Calculated properties

r2SCAN+SOC run on Ba2MgAu (Amm2) finished: average DOS within approximately ±0.2 eV of the Fermi level = 0.772 states/eV per atom, ⟨v_F⟩ = 3.206 10⁵ m/s
hybrid DFT (HSE06) run on Zn2InZr (#123) finished: average DOS within approximately ±0.2 eV of the Fermi level = 0.297 states/eV per atom, isotropic shear modulus μ (Hill approximation) = 64.16 GPa, polycrystalline Young's modulus (Hill) = 157.6 GPa, single-crystal elastic constant C11 = 175.2 GPa, single-crystal elastic constant C12 = 64.07 GPa, single-crystal elastic constant C13 = 60.28 GPa
MS1 run on Mg4CaGe3 (#123) finished: average DOS within approximately ±0.2 eV of the Fermi level = 0.180 states/eV per atom
DFT (LDA) run on Bi4Sn2CdBe (#82) finished: average DOS within approximately ±0.2 eV of the Fermi level = 0.123 states/eV per atom
DFT (r2SCAN) run on ScMo5 (C2/m), +0.75% biaxial strain in the (001) plane finished: average DOS within approximately ±0.2 eV of the Fermi level = 0.656 states/eV per atom, strain energy per atom = 2.212 meV atom⁻¹, direction-averaged in-plane stress σ_ip (positive for tension) = 2.874 GPa
hybrid DFT (HSE06) run on rock-salt TiC (Fm-3m), +1.5% uniaxial strain along [001], other dimensions held finished: average DOS within approximately ±0.2 eV of the Fermi level = 0.096 states/eV per atom, strain energy per atom = 3.620 meV atom⁻¹, stress along the uniaxial loading direction (positive for tension) = 7.638 GPa
DFT (LDA) run on BaCu4As2 (Cmmm), at 20 GPa finished: average DOS within approximately ±0.2 eV of the Fermi level = 0.326 states/eV per atom
HSE12+SOC run on Pd2CaGeSi (#107) finished: average DOS within approximately ±0.2 eV of the Fermi level = 0.408 states/eV per atom
r2SCAN+rVV10 run on Al3Ni2V (#123) finished: average DOS within approximately ±0.2 eV of the Fermi level = 0.422 states/eV per atom
DFT (LDA) run on β-Ti3Au (Pm-3n) finished: average DOS within approximately ±0.2 eV of the Fermi level = 0.933 states/eV per atom
DFT (r2SCAN) run on LuGeS (P4/nmm) finished: average DOS within approximately ±0.2 eV of the Fermi level = 0.267 states/eV per atom, Drude ħω_p (rms average over x, y and z) = 5.781 eV, basal-plane Drude plasma energy ħω_p = 7.011 eV, c-axis Drude plasma frequency = 1.401 eV, direction-averaged ρλ = 16.13 10⁻¹⁶ Ω m², ρλ figure of merit for basal-plane transport = 11.21 10⁻¹⁶ Ω m²
r2SCAN+rVV10 run on RuRh2 (#71) finished: average DOS within approximately ±0.2 eV of the Fermi level = 0.921 states/eV per atom, ⟨v_F⟩ = 4.981 10⁵ m/s
OFR2 run on SnGe6C (#156) finished: average DOS within approximately ±0.2 eV of the Fermi level = 0.178 states/eV per atom
BEEF-vdW run on Sc2HfN (Immm) finished: average DOS within approximately ±0.2 eV of the Fermi level = 0.835 states/eV per atom, ⟨v_F⟩ = 2.698 10⁵ m/s
r2SCAN+SOC run on InMg2Y3 (#123), keeping the Y3Ag2In lattice finished: average DOS within approximately ±0.2 eV of the Fermi level = 0.910 states/eV per atom
DFT (r2SCAN) run on AuNi2 (#139) finished: average DOS within approximately ±0.2 eV of the Fermi level = 0.868 states/eV per atom, ⟨v_F⟩ = 3.556 10⁵ m/s, spin polarization around the Fermi energy = -65.04 %, highest spin moment of any atom = 0.750 μ_B
HSE12s run on Hf3ScC2S2 (#156) finished: average DOS within approximately ±0.2 eV of the Fermi level = 0.272 states/eV per atom
optB88-vdW run on InGa3AsSb3 (R3m) finished: average DOS within approximately ±0.2 eV of the Fermi level = 0.062 states/eV per atom
DFT (r2SCAN) run on BP (P63/mmc), at 2 GPa finished: average DOS within approximately ±0.2 eV of the Fermi level = 0.250 states/eV per atom, ⟨v_F⟩ = 11.21 10⁵ m/s
LDA (VWN) run on Zr2Hf (#189) finished: average DOS within approximately ±0.2 eV of the Fermi level = 1.050 states/eV per atom
hybrid DFT (HSE06) run on Al2RhNb (#123) finished: average DOS within approximately ±0.2 eV of the Fermi level = 0.275 states/eV per atom, ⟨v_F⟩ = 7.337 10⁵ m/s
DFT-PBEsol run on Zr2CO (#166), uniaxial strain ε = +1% along [0001] finished: average DOS within approximately ±0.2 eV of the Fermi level = 0.298 states/eV per atom, ⟨v_F⟩ = 6.701 10⁵ m/s, Drude ħω_p (rms average over x, y and z) = 5.970 eV, basal-plane Drude plasma energy ħω_p = 6.776 eV, c-axis Drude plasma frequency = 3.888 eV, direction-averaged ρλ = 11.40 10⁻¹⁶ Ω m²
TM run on HfNi2Si2 (I4/mmm) finished: average DOS within approximately ±0.2 eV of the Fermi level = 0.541 states/eV per atom
DFT (r2SCAN) run on VNbN2 (#156) finished: average DOS within approximately ±0.2 eV of the Fermi level = 0.483 states/eV per atom, ⟨v_F⟩ = 2.827 10⁵ m/s, Drude ħω_p (rms average over x, y and z) = 3.205 eV, basal-plane Drude plasma energy ħω_p = 3.144 eV, c-axis Drude plasma frequency = 3.323 eV, direction-averaged ρλ = 16.71 10⁻¹⁶ Ω m²
BEEF-vdW run on HfTaC2 (#160) finished: average DOS within approximately ±0.2 eV of the Fermi level = 0.426 states/eV per atom, ⟨v_F⟩ = 3.997 10⁵ m/s
DFT-PBEsol run on Cu7Ti (#225), keeping the TiIr7 lattice finished: average DOS within approximately ±0.2 eV of the Fermi level = 0.802 states/eV per atom, spin polarization around the Fermi energy = 55.89 %
hybrid DFT (HSE06) run on GaPd2Mg (#123) (remark: doubtful: it relaxed to a cell whose proportions differ from the given one's by over 8%) finished: average DOS within approximately ±0.2 eV of the Fermi level = 0.273 states/eV per atom, ⟨v_F⟩ = 9.672 10⁵ m/s
DFT-PBEsol run on SnSi4C (#44), under 4 GPa finished: average DOS within approximately ±0.2 eV of the Fermi level = 0.234 states/eV per atom
r2SCAN+SOC run on PdSr3Ba2 (#71), (001)-plane biaxial strain: -2.4%, cell clamped out of plane finished: average DOS within approximately ±0.2 eV of the Fermi level = 0.851 states/eV per atom, strain energy per atom = 6.727 meV atom⁻¹, direction-averaged in-plane stress σ_ip (positive for tension) = -0.939 GPa
OFR2 run on PtCoW (#44), uniaxial strain ε = +2% along [010] finished: average DOS within approximately ±0.2 eV of the Fermi level = 0.781 states/eV per atom, ⟨v_F⟩ = 4.077 10⁵ m/s, strain energy per atom = 3.340 meV atom⁻¹, stress along the uniaxial loading direction (positive for tension) = 4.229 GPa
DFT (r2SCAN) run on PdHf2 (#140) finished: average DOS within approximately ±0.2 eV of the Fermi level = 0.940 states/eV per atom, Drude ħω_p (rms average over x, y and z) = 2.054 eV, basal-plane Drude plasma energy ħω_p = 1.722 eV, c-axis Drude plasma frequency = 2.594 eV, direction-averaged ρλ = 31.08 10⁻¹⁶ Ω m², ρλ figure of merit for basal-plane transport = 38.98 10⁻¹⁶ Ω m²
DFT (r2SCAN) run on Zr2NbMo5 (C2/m), on the lattice of Ti2NbMo5 finished: average DOS within approximately ±0.2 eV of the Fermi level = 0.777 states/eV per atom